[HSE12s] NbMo (space group Pm-3m): elastic stiffness coefficient c44 = 34.01 GPa, Poisson's ratio (Hill) = 0.383, longitudinal sound velocity v_l (polycrystalline) = 5.793 km s⁻¹, S-wave velocity of the polycrystalline material = 2.526 km s⁻¹, Debye temperature derived from elastic moduli = 334.3 K; vs experimental value: Nb0.5Mo0.5 (alloy, bcc, Im-3m): Debye temperature = 380 K (calorimetric)
[r2SCAN meta-GGA] CoPtAl2 (space group P21): electronic DOS in a window of about ±0.2 eV centered on the Fermi energy = 0.221 states/eV per atom, spin polarization near the Fermi level = -13.10 %, largest on-site spin moment = 1.178 μ_B
[WC] monoclinic Cd3Sn2Se2Te3 (space group C2/m), +1.5% biaxial strain in the (001) plane: electronic DOS in a window of about ±0.2 eV centered on the Fermi energy = 0.110 states/eV per atom
[GGA-PBEsol] Co2Pd2Ni3 (space group C2/m): volume per atom = 12 Å³/atom
[GGA-PBEsol] RuAgPtNiAl4 (space group Pmmm): min. optical phonon freq. at Γ (imag. as negative) = 80.89 cm⁻¹
[OFR2] monoclinic Sn5S2SeTe2 (space group C2/m): calculated band-gap energy = 0.0 eV
[BEEF-vdW] C5H3Br2N (space group Fmm2) (remark: without LO-TO splitting): highest Γ-point phonon frequency = 3182 cm⁻¹
[BEEF-vdW] triclinic AlGa3TeSeS2 (space group P1), P1 order with 50% unlike pairs (remark: doubtful): average electron effective mass = 0.24 m₀
[GGA-PBEsol] Cd2SnSiAs4 (space group C2): volume per atom = 26 Å³/atom
[GGA-PBEsol] SrLaVO4 (space group Cmcm): magnetic moment = 0.3 Bohr magnetons per atom
[rev-vdW-DF2] monoclinic Te2O2SeS (space group Pm), +2% biaxial strain in the (001) plane (remark: doubtful: it relaxed to a cell whose proportions differ from the given one's by over 8%): average electron effective mass = 0.24 m₀
[r2SCAN meta-GGA] Co3CuAl4 (space group Pmmm): magnetic moment = 0.3 Bohr magnetons per atom
[r2SCAN meta-GGA] trigonal NbMoCdC (space group P-3m1): ΔH_f = -0.2 eV/atom
[DFT-LDA] orthorhombic MoFeIr2 (space group Pmmm) (remark: not the ground state): magnetic moment = 0.6 Bohr magnetons per atom
[GGA-PBEsol] rhombohedral Ca2NCl (space group R-3m), +3% shear strain between [1-100] and [11-20]: energy difference ΔE with respect to the unstrained lattice = 2.520 meV/atom, shear stress τ = 1.449 GPa
[MACE-MPA-0 (machine-learned potential)] tetragonal CaY2GaO (space group P4/mmm): min. optical phonon freq. at Γ (imag. as negative) = 105.0 cm⁻¹
[MACE-MPA-0 (machine-learned potential)] tetragonal NbW8 (space group I4/mmm), +1.5% biaxial strain in the (001) plane: energy difference ΔE with respect to the unstrained lattice = 13.59 meV/atom, mean in-plane stress (negative in compression) = 8.667 GPa
[PBEsol+D3(BJ)] Zn2Cd2SSeTe2 (space group Amm2), -2.4% biaxial strain in the (001) plane (remark: doubtful: the differences between the cells may be largely numerical noise or rounding): average electron effective mass = 0.08 m₀
[PBEsol+DMFT] orthorhombic CoPdNi (space group Imm2), +1.6% biaxial strain in the (001) plane: largest screened d-shell local moment in the paramagnetic phase = 1.703 μ_B, largest unscreened (instantaneous) d-shell local moment = 1.908 μ_B
[MACE-MPA-0 (machine-learned potential)] orthorhombic Mn5Au (space group Cmmm): volume per atom = 13 Å³/atom
[GGA-PBEsol] monoclinic ZnPbHg6S8 (space group Pm) (remark: doubtful: the gap is so narrow that the bands may be inverted): average electron effective mass = 0.21 m₀
[GGA-PBEsol] hexagonal Pt7Pd2 (space group P-62m): B_0 = 263 GPa
[EAM (force field)] orthorhombic Ti3Mo5 (space group Pbam): shear modulus (VRH average) = 73.38 GPa, E_Hill = 190.5 GPa, energy difference ΔE with respect to the Cmmm phase = 53.04 meV/atom, Poisson's ratio (Hill) = 0.298, longitudinal sound velocity v_l (polycrystalline) = 5.706 km s⁻¹, S-wave velocity of the polycrystalline material = 3.062 km s⁻¹
[r2SCAN meta-GGA] tetragonal RbK2CoF5 (space group P4/mbm): largest on-site spin moment = 2.700 μ_B